In2GaN2Sb in P3m1 by GGA-PBE → calculated band gap 0.00 eV
TlGaPAs in Pmm2, +1% uniaxial strain along [001] by HSE (remark: doubtful: the step to a band edge, which was taken from another method's bands, may not hold here) → calculated band gap 0.00 eV
Hf$_{3}$ZrO$_{8}$ in Pmm2, no. 25, -1.6% biaxial strain in the (100) plane by HSE06@PBE → calculated band gap 6.33 eV
Ge$_{8}$S$_{2}$Se$_{5}$Te in Pm, no. 6 by HSE06@PBE → calculated band gap 1.03 eV